Simulation summary

compound & symmetry & case & functional & remark & result \\
\hline
Σ19 (331)[1-10] symmetric tilt grain boundary in fcc Ir & - & cutoff 450 eV, 28-site bicrystal, shortest transverse dimension 2.7 Å, GBs spaced 13 Å, strained in tension along the normal at 0 K with transverse lattice vectors frozen & DFT (PBEsol) & not checked against measurements; usually a few % past an instability & maximum normal stress in a first-principles tensile test 39.2 GPa \\
reaction Cu(dmap)2* → Cu(CH3N(CH3)CH2CH(CH2)O)(dmap)* + H* on Al-terminated θ-CuAl2(001) precovered with 1.6 dmap per nm² & - & 1.83 nm² cell, dmap: 1-dimethylamino-2-propoxide & harmonic transition-state theory on RPBE//rev-vdW-DF2 & the layer rearranges into a higher form than its reference, and a lower one may exist; the surface itself rearranges; may be too fast, as any rise to the separated fragments isn't counted & log10 k$_{fwd}$ (s⁻¹) at 200 °C -8.4; log10 k$_{fwd}$ (s⁻¹) at 300 °C -4.7; log10 k$_{fwd}$ (s⁻¹) at 400 °C -2.1 \\
amorphous HfO2 on amorphous InGaZn4O7 & - & Ga atom (bonded to 3 O at 1.85 to 1.88 Å and 1 N at 1.96 Å; bonded to the added N; 0.3 Å into the amorphous InGaZn4O7 from the interface) at an O vacancy with added N (charge +2; spin moment 1 μB; 0.6 Å into the amorphous HfO2 from the interface) in a stack & HSE06 ΔSCF & atoms' shifts narrowly missed their lab check; one small model of the interface; the mean of any spin-split line; includes a wider rearrangement of the stack & ΔBE(Ga 2p) vs. the interior mean of defect-free amorphous InGaZn$_4$O$_7$ 0.07 eV \\
Ni & Fm-3m & free-standing 1.73 nm thick (100) film, 10 atomic layers, 300 K, current along [001] & r2SCAN on rescaled PBEsol geometries & not checked against measurements; a lower magnetic state may have been missed & ballistic conductance per unit width at E − E$_F$ = -0.2 eV 31.6 G₀/nm; ballistic conductance per unit width at E − E$_F$ = -0.1 eV 32.1 G₀/nm; ballistic conductance per unit width at E − E$_F$ = +0.1 eV 35.4 G₀/nm; ballistic conductance per unit width at E − E$_F$ = +0.2 eV 32.5 G₀/nm \\